First-principles data

crystal; method; remark; log10 kf(200 °C) in s⁻¹; log10 kf(300 °C) in s⁻¹; log10 kf(400 °C) in s⁻¹; log₁₀(k_−1/s⁻¹), reverse step, per site with θ = 1 for each reacting adsorbate, T = 300 °C
surface reaction Ta(NH)Cl2(a) → TaNCl2(a) + H(a) on the N termination of ε-TaN(10-11); harmonic transition-state theory on optB88-vdW//rev-vdW-DF2; "the same calculation in rev-vdW-DF2 missed its lab check on barriers; the barrier may be far too high, as the path may not begin at the reactant's lowest pose"; 2.6; 4.4; 5.7; -2.6